compound & space group & case & functional & remark & result \\
\hline
the reaction CH3NH* → CH3* + NH* on Al/Ir-terminated IrAl(110) & - & - & rev-vdW-DF2 & this method missed its lab check; a lower path, on which other bonds change too, may exist & activation energy from the adsorbed reactant 1.99 eV \\
gaseous SiH2F2⁺ & - & doublet, cation of: difluorosilane & ωB97X-D3(BJ) & - & vibrational zero-point energy 0.473 eV; harmonic frequency of the softest vibrational mode 277 cm-1; highest vibrational frequency in the harmonic approximation 2308 cm-1 \\
Al(N(CH3)2)2(MeCp) adsorbed on Al/Sc-terminated Al3Sc(111) & - & - & optB88-vdW//rev-vdW-DF2 & the same calculation in rev-vdW-DF2 missed its lab check on binding energies & Gibbs free energy change on adsorption (harmonic) at 200 °C and 10 Pa -0.62 eV; Gibbs free energy change on adsorption (harmonic) at 300 °C and 10 Pa -0.28 eV; Gibbs free energy change on adsorption (harmonic) at 400 °C and 10 Pa 0.06 eV \\
La-substituted Al$_{0.75}$Sc$_{0.25}$N in the layered hexagonal phase, kept flat, with La at 16.7% cation-site occupancy & - & clamped to the wurtzite phase's (0001) plane at -2% biaxial strain, one quasi-random Al28Sc12La8N48 cell & r²SCAN+rVV10 & not checked against measurements & a-axis lattice parameter 3.296 Å; unit-cell edge c 5.418 Å \\
c-boron nitride & - & C-for-B substitution (C$_{B}$), neutral, 1 unpaired electron & DFT (PBEsol) & - & radial distance R of the 3 nearest N atoms from C 1.46 Å; C–N bond-stretching force constant (3 nearest N neighbours) 17.1 eV/Å²; d(C–N) for the 4th nearest N atom 2.01 Å; C–N stretching force constant for the 4th nearest N atom 4.1 eV/Å² \\
SiH$_{2}$F* -> SiHF* + H* on δ-Ni$_{2}$Si(100) with Ni termination, in the b < a < c setting & - & - & optB88-vdW//rev-vdW-DF2 & the same calculation in rev-vdW-DF2 missed its lab check & activation energy from the adsorbed reactant 0.35 eV \\
a-Ta$_{2}$O$_{5}$ slab with 4.7 OH per nm² following the reaction MoCl$_{5}$ → MoCl$_{4}$(ads) + Cl(ads) (one O migrates from the surface onto Mo during relaxation of the product) & - & H2 adsorbed, 1.27 nm² cell & transition-state theory on optB88-vdW//r²SCAN+rVV10 & not checked against measurements; one patch of a glass that a learned potential made; the precursor's own reaction is doubtful; the reference surface relaxed to a lower form; the slab has a lower form & activation energy of non-dissociative desorption at 250 °C (Arrhenius) 0.04 eV; log10 of the molecular desorption rate constant in s⁻¹ at 150 °C 12.1; log10 of the molecular desorption rate constant in s⁻¹ at 250 °C 12.2; log10 of the molecular desorption rate constant in s⁻¹ at 350 °C 12.3; log10 of the molecular desorption rate constant in s⁻¹ at 450 °C 12.3 \\
alpha-aluminum(III) oxide & R-3c & oxygen–aluminum divacancy (V$_{O}$–V$_{Al}$), charge -1 & r2SCAN meta-GGA & - & O Bader charge averaged over 2 atoms located 2.3 Å from the center of the defect -1.65 e; Bader charge on a single Al atom at 2.3 Å from the defect centre 2.49 e; O Bader charge averaged over 2 atoms located 2.4 Å from the center of the defect -1.64 e; Bader charge on a single O atom at 2.6 Å from the defect centre -1.68 e; Bader charge on a single Al atom at 2.7 Å from the defect centre 2.48 e; Bader charge on a single Al atom at 2.8 Å from the defect centre 2.48 e \\
bare Mo(110) slab & - & reaction Mo(CO)6 → Mo(CO)6* (between the inhibitors) at a full inhibitor layer of butylamine (bound by BuNH2 → C4H10N* + ½ H2; 5.9 per nm²), less one molecule per cell,, 1.54 nm² cell & r²SCAN+rVV10 & not checked against measurements; the top may be a constrained point on the way into the layer & energy of the transition state with respect to the separated reactants 1.05 eV \\
hydrogen-terminated diamond (111) surface with one H on each surface C & - & band of the symmetric C-H stretch of CH3 bonded to Si (3 modes per cell) at the reacting site after the step C-H* + SiMe3(NMe2) → C-SiMe3* + HNMe2, 0.9 nm² cell & DFT (PBEsol) & not checked against measurements; the product may have lower forms & surface-normal component of the infrared intensity per cell 16 km/mol \\
TiO⁺ + OH + 2e⁻ channel in electron ionization of gas-phase TiO(OH) & - & - & CCSD(T)//ωB97X-D3(BJ) & not checked against measurements; some of this molecule's thresholds have a large triples correction & reaction threshold energy from thermochemistry at 0 K 11.55 eV \\
β-Si$_{3}$N$_{4}$(0001) facet functionalized with F at 6.0/nm² and NH at 6.0/nm² & - & ligand transfer F* + Al(CH3)3 → CH3* + AlF(CH3)2, which hands CH3 to a top Si atom (originally bonded to 3 N and 1 F), 1.50 nm² cell & ωB97M-V//r²SCAN+rVV10 with a CCSD(T) cluster correction & not checked against measurements & adsorption energy of the unreacted molecule (negative = exothermic) -0.74 eV; energy of reaction between the separated reactants and the separated products -0.44 eV; reaction energy to the adsorbed products, referenced to the separated reactants, excluding desorption -0.96 eV; energy change on desorption of the gaseous product 0.52 eV \\
the first transition state in the aqueous cleavage of the Si-N bond of Si(NH2)F2-NHSiH3 (a cluster model of silicon nitride) by F⁻ & - & 3 further explicit waters, etchant at 1 mol/L, associative path; at this point: Si-O forms & ωB97M-V/SMD//B3LYP-D4 & - & Si–N(leaving group) Wiberg bond index 0.82; IAO partial charge of the central Si 1.92 e; leaving-nitrogen IAO charge -1.21 e; Wiberg bond index (WBI) for the incipient Si–O bond 0.14 \\
gas-phase dissociative electron attachment e⁻ + RuEt(CO)2 → Ru(CO)2⁻ + C2H5 & - & - & B2GP-PLYP-D3(BJ)//ωB97X-D3(BJ) & not checked against measurements & reaction threshold energy from thermochemistry at 0 K 1.01 eV \\
a free-standing (110) film of 3 cation layers cut from polar orthorhombic (Pca21) HfO2 & - & polar axis c, bare & HSE06 on r²SCAN+rVV10 geometries & not checked against measurements & E$_{rel}$ of the parent crystal (reference: bulk monoclinic P21/c) 72.4 meV per cation \\
Al8Mo3 & C2/m & interstitial Mo, having pushed one Al off its site, cell with β = 101° & LAK + defect scattering theory & not checked against measurements; only the initial slope, as a whole at.% may add far less; may not be converged with the cell's size; less reliable, as a host atom has left its site & direction-averaged residual resistivity per atomic percent in the dilute limit 11800 μΩ cm per at.% \\
gas-phase reaction Al(CH3CH(CH2)CH3)2(MeCp) → AlH(CH3CH(CH2)CH3)(MeCp) + CH3C(CH2)CH3 & - & - & r²SCAN+rVV10//PBE0-D3(BJ) & the same calculation in ωB97M-V missed its lab check on main-group barriers & single-step activation enthalpy at 298 K 117.7 kJ mol⁻¹ \\
neutral Al atom interacting with a neutral Sc atom in vacuum & - & lowest electronic state found, spin-unrestricted & scalar-relativistic r²SCAN & - & expectation value of the S² operator with the atoms 1 Å apart 6.11; expectation value of the S² operator with the atoms 1.1 Å apart 2.45; expectation value of the S² operator with the atoms 1.2 Å apart 0.00; expectation value of the S² operator with the atoms 1.3 Å apart 0.00; expectation value of the S² operator with the atoms 1.4 Å apart 0.00; expectation value of the S² operator with the atoms 1.5 Å apart 0.00 \\
gaseous GeCl(NMe2) & - & name: chloro(dimethylamido)germanium & ωB97M-V//ωB97X-D3(BJ) & - & ground-state 2S + 1 value 1 \\
Ti(CH3NCH2)(N(CH3)2)3 adsorbed on Al-terminated γ-TiAl(110) & - & - & rev-vdW-DF2 & - & d$_{max}$(Ti-N) within the adsorbate 2.39 Å; d$_{max}$(C-N) within the adsorbate 1.48 Å; intra-adsorbate Ti–C bond length 2.56 Å \\
gas-phase reaction MoBr3 → MoBr2 + Br & - & - & r²SCAN-D4//PBE0-D3(BJ) & - & BDE at 298 K 331.1 kJ mol⁻¹ \\
AlCp adsorbed on Al-terminated RuAl(100) & - & - & optB88-vdW//rev-vdW-DF2 & the same calculation in rev-vdW-DF2 missed its lab check on binding energies & Gibbs free energy change on adsorption (harmonic) at 200 °C and 10 Pa 0.26 eV; Gibbs free energy change on adsorption (harmonic) at 300 °C and 10 Pa 0.49 eV; Gibbs free energy change on adsorption (harmonic) at 400 °C and 10 Pa 0.71 eV \\
the reaction Ta(N(CH3)2)2(NH3)* → Ta(N(CH3)2)(NH3)* + N(CH3)2* on N-terminated ε-TaN(10-11) & - & - & rev-vdW-DF2 & close to its periodic image, so may depend on the cell's size & Ta–N distance in the transition state, breaking bond 3.36 Å; magnitude of the imaginary frequency at the transition state in the rigid-slab approximation 53 cm-1; net Bader charge of the adsorbate at the transition state -0.25 e; ZPE correction to E$_{a}$,fwd -0.06 eV \\
P42/nmc ZrO$_{2}$ containing 12.5 cation% Y, 6.25 cation% Ce and compensating vacancies on 3.12% of O sites & - & stress-free, one quasi-random Zr26Y4Ce2O62 cell & r²SCAN+rVV10 & - & mean Bader charge on Y atoms 2.26 e; mean Bader charge on Zr atoms 2.69 e; mean Bader charge on Ce atoms 2.41 e; mean Bader charge on O atoms -1.35 e \\
gaseous GaMe2(OEt)⁻ & - & doublet, anion of: ethoxodimethylgallium & ωB97X-D3(BJ) & the ion is at best metastable & Hirshfeld charge on Ga 0.11 e; lowest sum of Hirshfeld atomic charges over one CH3 ligand -0.33 e; highest Hirshfeld charge on any one methyl ligand -0.32 e; net charge on the OC2H5 ligand from Hirshfeld population analysis -0.46 e; Hirshfeld spin population on the Ga atom 0.72; minimum Hirshfeld spin population of an individual coordinated methyl group 0.10 \\
gas-phase dissociation tBu-dad → (CH3)3CNCHCHN + tBu & - & parent molecule: 1,4-di-tert-butyl-1,4-diazabutadiene & ωB97M-V//ωB97X-D3(BJ) & not checked against measurements & ΔE$_{diss}$(0 K) 3.17 eV \\
OH,H-co-terminated Si(100)-(2×1), one OH and one H per dimer, with same-side placement of every OH in the row & - & etch step (*Si)2(*SiH)Si(OH) + HF(g) → (*Si)2(*SiH)SiF + H2O(g) (HF replacing OH), 1.18 nm² cell & HSE06-D3(BJ)//r²SCAN+rVV10 & not checked against measurements & adsorption energy of the unreacted molecule (negative = exothermic) -0.69 eV; energy of reaction between the separated reactants and the separated products -0.30 eV; reaction energy to the adsorbed products, referenced to the separated reactants, excluding desorption -0.67 eV; energy change on desorption of the gaseous product 0.37 eV \\
OH⁻-induced splitting of Si(OH)$_{3}$-NHSi(CH$_{3}$)$_{3}$ (SiCN model cluster) at its Si–N bond under aqueous conditions & - & 3 further explicit waters, etchant at 1 mol/L, associative path & PBE0-D3(BJ)/SMD//B3LYP-D4 & this method missed its lab check & Gibbs energy change ΔG for forming the prereaction complex from the separated reactants at 25 °C -6.5 kJ mol⁻¹; ΔG‡(TS1) vs. separated reactants (Si–O formation, 25 °C) 47.7 kJ mol⁻¹; relative Gibbs energy of intermediate 1 (adduct, 25 °C, separated reactants = 0) 31.2 kJ mol⁻¹; G$_{rel}$ of the 2nd TS (H transfer, 25 °C, reference: reactants at infinite separation) 54.0 kJ mol⁻¹; Gibbs free energy change from the separated reactants to the second intermediate, an adduct, at 25 °C 35.5 kJ mol⁻¹; Gibbs free energy of TS3 (Si-N bond cleavage and H transfer) relative to the separated reactants at 25 °C 39.9 kJ mol⁻¹ \\
aqueous [Fe(CN)2(H2O)4]⁺ & - & octahedral, sextet, ligand bound by 2 C; ligand, in any protonation state: cyanide & B3LYP-D4/C-PCM with 12 explicit outer waters & - & d$_{av}$(Fe–C_ligand) 2.148 Å; mean Fe–O(aqua) distance 2.061 Å; total number of HBs donated to the outer solvating waters 8; total number of HBs accepted from the outer solvating waters 4 \\
C40 tantalum disilicide & P6$_{2}$22 & - & RPBE & not checked against measurements & product of bulk resistivity and electron mean free path for current along a, with constant mean free path 19.5 ×10⁻¹⁶ Ω m²; product of bulk resistivity and electron mean free path for current along c, with constant mean free path 20.5 ×10⁻¹⁶ Ω m²; direction-averaged ρ₀λ product (constant mean free path approximation) 19.8 ×10⁻¹⁶ Ω m² \\
gaseous GaMe2(iPr)⁻ & - & doublet, anion of: isopropyldimethylgallium & ωB97X-D3(BJ) & the ion is at best metastable & Hirshfeld charge on Ga 0.07 e; net charge on each methyl ligand from Hirshfeld population analysis -0.34 e; total Hirshfeld charge of the CH(CH₃)₂ moiety -0.39 e; Hirshfeld spin population on the Ga atom 0.70; Hirshfeld spin population of each methyl group bound to the central atom 0.09; Hirshfeld spin population on the isopropyl ligand 0.12 \\
exchange reaction WCl$_{5}$(g) + AlI$_{3}$(g) → WCl$_{4}$I(g) + AlClI$_{2}$(g) & - & - & ωB97X-D3(BJ) & - & ΔS$_{rxn}$ at 298 K and 1 bar 16.2 J/(mol K); ΣZPE(products) − ΣZPE(reactants) 0.2 kJ mol⁻¹ \\